With PBE+rVV10L, we obtain for ferrite (Fe) a density of states within about 0.2 eV of the Fermi level of 0.972 states/eV per atom, a mean Fermi velocity of 3.956 10⁵ m/s, a spin polarisation near the Fermi level of 46.56 % and a largest spin moment on one atom of 2.168 μB. Experiment gives it an ordered moment of 2.2 μB (bcc, for Fe, 0 K, neutron diffraction).
Calculations on the (100) surface of BiIn (P4/nmm) (14.7 Å thick) with WC (remark: doubtful) yield a density of states within about 0.2 eV of the Fermi level of 0.522 states/eV per atom.
With GGA-PBEsol, we obtain for Y3Si2I (P-3m1) a density of states within about 0.2 eV of the Fermi level of 0.327 states/eV per atom, a shear modulus (Hill average) of 26.64 GPa, a Young's modulus (Hill average) of 67.93 GPa, an elastic constant C11 of 84.66 GPa, an elastic constant C12 of 39.81 GPa and an elastic constant C13 of 32.03 GPa.
Calculations on Ni2Pd (P-3m1) with GGA-PBE (remark: doubtful) yield a density of states within about 0.2 eV of the Fermi level of 1.693 states/eV per atom.
Calculations on the (110) surface of Mo4Nb3 (C2/m) (9.2 Å thick) with r²SCAN yield a density of states within about 0.2 eV of the Fermi level of 0.941 states/eV per atom.
With DFT-LDA, we obtain for the (110) surface of zinc-blende FeN (7.4 Å thick) (remark: doubtful) a density of states within about 0.2 eV of the Fermi level of 0.537 states/eV per atom.
Calculations on the (001) surface of rock-salt YS (Fm-3m) (11.1 Å film) with r²SCAN+rVV10 yield a density of states within about 0.2 eV of the Fermi level of 0.495 states/eV per atom.
With GGA-PBEsol, we obtain for the (10-11) surface of Sr4Ba (R-3m) (10.9 Å thick) a density of states within about 0.2 eV of the Fermi level of 1.614 states/eV per atom.